## intermetallic LiPdCu [P4mm, #99], (110) slab
r²SCAN results
surface energy γ: 1.19 J m-2

## La$_{2}$SnTe (lanthanum tin telluride) [C2/c, #15], (22$\bar{1}$) slab
r²SCAN results
surface energy γ: 0.74 J m-2

## ordered Mg$_{0.0625}$Zn$_{1.9375}$OSe [C2, #5], (210) slab
r²SCAN results
surface energy γ: 0.56 J m-2

## intermetallic Cu$_{7}$Ag [P4/mmm, #123], (001) slab
r²SCAN results
surface energy γ: 1.25 J m-2

## InTa$_{7}$O$_{19}$ (indium tantalum oxide) [P$\bar{6}$c2, #188], (10$\bar{1}$2) slab
r²SCAN results
surface energy γ: 1.18 J m-2

## BiTeO$_{4}$ [Cc, #9], (31$\bar{1}$) slab
r2SCAN+rVV10 results
surface energy γ: 0.94 J m-2

## intermetallic CaHgCd$_{2}$ [Cmcm, #63], (110) slab
r²SCAN results
surface energy γ: 0.60 J m-2

## LiPdCd3 [Cmcm], (130) surface
r²SCAN results
surface energy γ: 0.88 J m-2